r²SCAN run on m-ZrO2, Li_Zr center, charge -1, atom: Li with 5 O at 1.96 to 2.32 Å, part of the defect finished: Bader charge of Li (ground state) = 0.88 e